DFT results

r2SCAN on HSE06 geometries predicts that interstitial Zr (Zr_i) in monoclinic zirconia (charge +1, spin 1/2, about C1 symmetry, nucleus: Zr with 7 O at 2.13 to 2.29 Å and 1 Zr at 2.76 Å, 2.76 Å from the atom with the most spin) (remark: hardly checked against measurements for such a metal; the orbital term is left out, and may be large; the isotropic part lacks core polarization; in a test radical the isotropic part was over 25% off the all-electron value) has an axial ⁹¹Zr hyperfine coupling b (A∥ = a + 2b) of -12.9 MHz. DD-PBE0 on HSE06 geometries predicts that an oxygen–hafnium divacancy (Va_O–Va_Hf) in ordered Hf0.5Zr0.5O2 in Pc (polar orthorhombic phase, Hf and Zr in alternate (001) planes, charge -3, spin 1/2, on the O site with 2 Hf and 1 Zr at a mean 2.11 Å, about C1 symmetry, nucleus: Zr with 7 O at 2.04 to 2.28 Å, 3.55 Å from the atom with the most spin) (remark: hardly checked against measurements for such a metal; the orbital term is left out, and may be large; the isotropic part lacks core polarization) has an axial ⁹¹Zr hyperfine coupling b (A∥ = a + 2b) of 0.73 MHz.